- rhombohedral Mg2HfGeO6 in R3, R3 chemical order, 54% hetero-pairs: rMS-RPBEl (remark: doubtful: it includes the strain energy of another functional's geometry) energy relative to the R3 order with 46% unlike pairs 22.44 meV/atom